We ran ωB97M-V//r2SCAN+rVV10 on the reaction O-H* + TaCl5 → O-TaCl4* + HCl on methylated amorphous SiO2 with 2.8 Si-CH3/nm² and 1.4 OH/nm² (model of SiOCH) (1.45 nm² cell) (remark: r2SCAN+rVV10 missed its lab check on barriers; one patch of a glass that a learned potential made; the slab may have a lower form) and found that its energy barrier with respect to the adsorbed state is 0.76 eV and its saddle-point energy relative to the isolated reactants is -0.30 eV.
We ran HSE06-D3(BJ)//r2SCAN+rVV10 with a ωB97M-V cluster correction on the etch step (*Si)SiCl3 + Cl2(g) → *SiCl + SiCl4(g) (Cl2 breaking the last Si-Si back bond) on H-terminated Si(111) with one H per top-layer Si atom (1.15 nm² cell) (remark: r2SCAN+rVV10 missed its lab check on barriers; a lower path may exist) and found that its reaction barrier with respect to the adsorbed reactant is 1.69 eV, its ΔETS (relative to the separated reactants) is 1.42 eV, its reverse activation barrier relative to the adsorbed products is 4.86 eV and its max_(i<j) (Ej − Ei) along the reaction path, including desorption is 1.69 eV.
We ran rev-vdW-DF2//r2SCAN+rVV10 on the reaction AsH3 → AsH2* + H* (with the H going to the surface's N, opening one of the surface's Si-N bonds) on amorphous Si3N4 surface with 4.3 NH2 nm⁻² and 4.3 NH nm⁻² (1.16 nm² cell) (remark: r2SCAN+rVV10 missed its lab check on barriers; its edge-sharing tetrahedra may be unusually reactive; one patch of a glass that a learned potential made; the slab has a lower form) and found that its energy barrier with respect to the adsorbed state is 1.03 eV and its saddle-point energy relative to the isolated reactants is 0.70 eV.